First-principles data

Crystal & Case & Functional & Remark & Decimal log of the ratio of uptake rates on oxidized TiN and on SiO2 at 150 °C & Decimal log of the ratio of uptake rates on oxidized TiN and on SiO2 at 250 °C & Decimal log of the ratio of uptake rates on oxidized TiN and on SiO2 at 350 °C \\
\hline
TiN(111) having a complete layer of O at the next N positions with H on one O in three, as against amorphous SiO2 with 4.1 OH/nm² & initial uptake of Mo(CO)6 with no inhibitor, 10 Pa precursor partial pressure & transition-state theory on optB88-vdW//r²SCAN+rVV10 (no better than guessing on published processes) & r2SCAN+rVV10 missed its lab check on sticking probabilities; first steps on ideal surfaces, not a film's selectivity; one patch of a glass that a learned potential made; the slab has a lower form; this approach missed its lab check on selectivity; uptake on oxidised TiN may be too low & -5.5 & -4.3 & -3.5 \\